## Al4PAs2Sb (space group R3m), (11-20) surface plane, slab thickness = 4.1 Å
AM05 results
remark: doubtful: it includes the strain energy of another functional's geometry
surface energy: 0.58 J/m2

## CdTeMoO6 (space group P-421m)
HSE06@PBE results
calculated smallest direct gap: 4.660 eV
measured: band gap = 3.59 eV (tetragonal)

## ZrHfO4 (space group Pc), (010) surface plane, slab thickness = 5.0 Å
MACE-MPA-0 (machine-learned potential) results
surface energy: 1.30 J/m2

## InScN2 (space group P3m1)
PET-OMAD-S (machine-learned potential) results
remark: without LO-TO splitting
top optical phonon: 574 cm-1

## ReMnS4 (space group P-1), two-dimensional (2D) nanosheet, 2-layer stack
PBE+D3(BJ) results
remark: doubtful
mean distance to the nearest neighbour: 2.285 Å
height between the outermost atoms: 9.238 Å
mean spacing of the layers: 5.920 Å

## KGaF4 (space group I-4m2), (100) surface, 14.9 Å film
hybrid DFT (HSE06) results
electron affinity: 3.20 eV

## GeSb2STe3 (space group R3m), two-dimensional (2D) nanosheet, 1 layer thick
hybrid DFT (HSE06) results
remark: doubtful
electron affinity: 5.08 eV

## Zn2BeS2Se (space group Imm2)
DFT (r2SCAN) results
energy of formation: -0.99 eV/atom

## AlCuAg (space group Imm2)
DFT-PBEsol results
bulk modulus: 129 GPa

## TiTa2C3 (space group P-3m1), (10-10) surface plane, slab thickness = 10.9 Å
revPBE results
remark: doubtful: it includes the strain energy of another functional's geometry
surface energy: 3.68 J/m2

## CuIr (space group P-6m2), (11-20) surface plane, slab thickness = 8.0 Å
MACE-MPA-0 (machine-learned potential) results
surface energy: 2.12 J/m2

## PtCo6Fe (space group P4/mmm), neutral V_Pt defect, 32-atom simulation cell
DFT-PBEsol results
mean outward shift of the defect site's first shell of neighbours: -0.080 Å
largest shift of a host atom: 0.116 Å